First-principles data

Compound; Space group; System; Functional; Result
HfWO4; Cmmm, No. 65; -3% strain applied along the [001] axis; PBE; "density of states within about 0.2 eV of the Fermi level 0.672 states/eV per atom; energy relative to the unstrained cell 6.555 meV/atom; uniaxial stress, positive in tension -5.927 GPa"
CuPt-ordered Ga0.5Al0.5As; R3m, No. 160; +2.4% strain applied along the [0001] axis; PBEsol; "energy relative to the unstrained cell 5.049 meV/atom; uniaxial stress, positive in tension 2.960 GPa"
WN (tungsten mononitride); P6_3mc, No. 186; biaxially strained by +1.2% in the (10-10) plane; PBEsol; "density of states within about 0.2 eV of the Fermi level 0.658 states/eV per atom; mean Fermi velocity 4.045 10⁵ m/s; energy relative to the unstrained cell 4.780 meV/atom; mean in-plane stress, positive in tension 5.606 GPa"
GeBi2Se2Te2; -; two-dimensional (2D) nanosheet; PBE0@PBE; theoretical smallest direct gap 1.198 eV